Simulation summary

Fe7Ni in Pmmm, -0.75% biaxial strain in the (001) plane / DFT-PBEsol / volume: 10.9 Å³/atom
Fe7Ni3 in C2/m, -1% uniaxial strain along [001] / EAM (force field) / volume: 10.6 Å³/atom